Fe(CN)3(H2O)3⁻ (aq), octahedral, quintet, ligand bound by 3 C; ligand, in any protonation state: cyanide; ωB97M-V/SMD//B3LYP-D4 with no outer waters (remark: a species may have a lower form); HOMO energy -8.429 eV; LUMO energy (may be a diffuse state) 0.798 eV; continuum solvation energy -316.4 kJ/mol; dipole moment (about the center of mass) 15.17 D
aluminium antimonide (F-43m), Sb-site S at the (111) ISF, in the q = +1 charge state; r2SCAN (VASP); Bader charge of S (on the site nearest the fault plane) -1.6 e; shortest S-Al distance (on the site nearest the fault plane) 2.535 Å; displacement of S off its site (on the site nearest the fault plane) 0.01 Å; Bader charge of S (far from the fault) -1.6 e; shortest S-Al distance (far from the fault) 2.536 Å; displacement of S off its site (far from the fault) 0.00 Å